First-principles data

compound & space group & case & theory & remark & result \\
\hline
Y3ZrO6 & #148 & (10-11) surface & r2SCAN+rVV10 & may be polar & E_surf 1.34 J m-2 \\
Hf2Pt4InSn & #164 & - & r2SCAN & - & crystal density 15.36 g/cc; ΔE vs. competing phases 112 meV per atom; cohesive energy Ec 6.06 eV atom⁻¹; density of states at the Fermi level 0.17 per eV per atom \\
Li4Fe2Cr3V3O16 & #8 & - & r2SCAN+U & - & total magnetic moment per atom 0.04 Bohr magnetons per atom \\
Li3Hg & #221 & (221) surface & r2SCAN & - & E_surf 0.55 J m-2 \\
HfZrN2 & #166 & - & r2SCAN & - & B0 270 GPa \\
MgGe2O5 & Pmma & - & HSE06 & - & calculated Eg (direct) 4.88 eV; crystal density 4.07 g/cc; ΔE vs. competing phases 22 meV per atom \\
Ba2SiAs4 & I-42d & temperature: 300 & r2SCAN & - & κph ∥ c (300 K, BTE, r2SCAN) 1.11 W/(m·K) \\
AuPS4 & #2 & - & HSE06 with spin-orbit coupling & - & CBM spin splitting (HSE06) 0.000 meV; Eg (HSE06+SOC) 1.81 eV; VBM spin splitting (HSE06) 0.000 meV; HSE06 k-linear spin-splitting coefficient at the VBM 0.00 eV Å; HSE06 k-linear spin-splitting coefficient at the CBM 0.00 eV Å; direct–fundamental bandgap difference ΔEg in HSE06 with SOC 0.47 eV \\
perovskite ScVO3 & - & - & HSE06 & - & atomic volume 10.3 Å3/atom \\
YCrWO6 & #149 & - & r2SCAN & the magnetic order is undecided & total magnetic moment per atom 0.00 Bohr magnetons per atom \\
TlAuS & #51 & - & r2SCAN & - & crystal density 8.89 g/cc; ΔE vs. competing phases 13 meV per atom; cohesive energy Ec 3.15 eV atom⁻¹ \\
Lu2ZnS4 & #227 & - & r2SCAN+rVV10 with independent particles and HSE06's gap & - & difference in optical absorption threshold between polarizations 0.00 eV; ε∞ (IPA) 5.87; theoretical maximum solar cell efficiency for a film 500 nm thick 10.8 %; absorption coefficient at 589 nm 0.47 per μm \\